{"formula": "Si at the Σ13 (31-40)[0001] symmetric tilt grain boundary in hcp Ru", "case": "one solute atom per 0.83 nm²", "xc": "r2SCAN meta-GGA", "remark": "not checked against measurements; the host has moments that may be an artifact", "free surface segregation energy E_seg (bulk Ru substitutional reference, most stable site on either fracture surface, exothermic negative) [eV]": -1.89}